Computed values

crystal, space group, functional, bulk elastic modulus [GPa]
K4Ba10CuNb15O50, P2/m, r²SCAN, 100